Simulation summary

Compound, Symmetry, Case, Functional, Remark, Result
RbO4Br, Pnma, "(100) surface, 9.4 Å film", PBEsol+D3(BJ), -, calculated lowest direct bandgap 3.660 eV
Co7Ti4Ge6, Im-3m, "Sn-on-Ge substitution (Sn(Ge)), 1 in 12", DFT-LDA, -, DOS near E_F (about ±0.4 eV) 0.798 states/eV per atom
Mg6PtAg2, P-3m1, -, DFT (PBEsol), -, bulk modulus B 60 GPa
TiMo3S7Se, Pm, "neutral S vacancy (site 3 of 7), 24-atom cell, from the pure elements", DFT-LDA, doubtful: it includes the strain energy of another functional's geometry, E_form 2.68 eV
Pd2LaMg2, I4/mmm, -, r2SCAN meta-GGA, -, cell parameter a 4.166 Å; c-axis length 12.38 Å; density ρ 6.187 g/cm3; avg. NN distance r_NN 2.817 Å; minimum nearest-neighbour distance 2.710 Å
CaAu4Ag2, I4/mmm, "(101) surface, 12.8 Å film", r2SCAN-L, -, vacuum work function 4.51 eV
Sr2P(001) slab, Fd-3m, 12.5 Å film, MS-PBEl, -, DOS near E_F (about ±0.2 eV) 0.436 states/eV per atom
Li2TlMnBr6, P-1, "neutral Li interstitial, 30-atom cell, from the pure elements", DFT (PBEsol), -, E_form -2.28 eV
CdClI, P21/m, "sheet, 2 layers", r2SCAN+D3(BJ)+SOC, -, cleavage energy 0.17 J m⁻²
TaNbPt14, P4/mmm, "neutral Ta-on-Pt antisite (site 4 of 5), 32-atom cell, from the pure elements", DFT (PBEsol), -, E_form -0.39 eV
Ga3CuAsPTe2, I2_12_12_1, -, MS2, -, calculated VBM–CBM gap 0.44 eV
ZrIn2Ga, I4/mmm, "neutral Ga vacancy, 36-atom cell, from the pure elements", DFT (PBEsol), -, E_form 2.14 eV
Sn8IrCa2, P4/mmm, "neutral vacancy on the Sn sublattice (V(Sn)) (site 1 of 3), 33-atom cell", DFT (PBEsol), -, DOS near E_F (about ±0.4 eV) 0.429 states/eV per atom
Nb2TaHfS8, C2/m, "freestanding sheet, 1 layer", MS0, -, vacuum work function 5.58 eV
Y5AsSb4(100) slab, I4/mmm, 6.4 Å film, r2SCAN meta-GGA, -, avg. NN distance r_NN 2.981 Å; film thickness (nucleus to nucleus) 4.686 Å; minimum nearest-neighbour distance 2.851 Å
Al5In3N6P2, P3m1, "neutral vacancy on the Al sublattice (V(Al)) (site 1 of 5), 64-atom cell", r2SCAN+D3(BJ), -, DOS near E_F (about ±0.4 eV) 0.137 states/eV per atom
Ca2O2Cl3(010) slab, C2/m, 4.0 Å film, r2SCAN meta-GGA, -, calculated VBM–CBM gap 0.00 eV
SnAuSr, Cmcm, -, vdW-DF2, -, calculated VBM–CBM gap 0.00 eV
Sb2Te5, C2/m, "freestanding sheet, 3 layers", HISS+SOC, -, calculated lowest direct bandgap 0.846 eV
Y5LaP6, C2/m, -, WC, doubtful: it includes the strain energy of another functional's geometry, formation energy per atom -1.68 eV atom⁻¹
Ga9Ir2Ba, P6/mmm, "neutral vacancy on the Ir sublattice (V(Ir)), 24-atom cell, from the pure elements", DFT (PBEsol), -, E_form 1.83 eV
Hf3Ta2NbN6, P3m1, "neutral Nb-on-Hf antisite (site 2 of 3), 48-atom cell", r2SCAN meta-GGA, -, DOS near E_F (about ±0.4 eV) 0.282 states/eV per atom
TiHf3S3Se5, Pm, "freestanding sheet, 2 layers", r2SCAN+D3(BJ), -, cleavage energy 0.38 J m⁻²
FrRbMnF5, Pmmm, "Ge substituting for Mn, 1 in 4", r2SCAN meta-GGA, doubtful: the cell isn't fully relaxed, net spin magnetic moment per cell 5 μB; largest local magnetic moment (spin contribution) 4.326 μB
powellite (calcium molybdate), -, "K-on-Mo substitution (K(Mo)), 1 in 8", r2SCAN meta-GGA, -, net spin magnetic moment per cell 3 μB; largest local magnetic moment (spin contribution) 0.383 μB
Hf5Sc3N8, R-3m, "neutral Sc-on-Hf antisite defect (Sc(Hf)) (site 2 of 3), 32-atom cell, from the pure elements", r2SCAN meta-GGA, doubtful, E_form -0.84 eV
HfPdSi2, Pmc21, -, EV93, -, calculated VBM–CBM gap 0.00 eV
Zn4Au3Mg(010) slab, C2/m, 9.1 Å film, r2SCAN meta-GGA, -, surface energy per unit area 1.15 J m⁻²
HfSc2MgO6, R3, "neutral Sc-on-Hf antisite defect (Sc(Hf)), 40-atom cell", r2SCAN meta-GGA, -, net spin magnetic moment per cell 0.999 μB; largest local magnetic moment (spin contribution) 0.141 μB
CdPb4STe4(11-20) slab, R-3m, 8.8 Å film, HSE12, -, calculated VBM–CBM gap 1.78 eV
CsAlH2, Cmcm, "(100) surface, 14.8 Å film", r2SCAN+SOC, -, calculated VBM–CBM gap 0.50 eV
Ga4InPd3La2, C222, "Al-on-Ga substitution (Al(Ga)) (site 1 of 3), 1 in 12", v2-sregTM, -, DOS near E_F (about ±0.4 eV) 0.584 states/eV per atom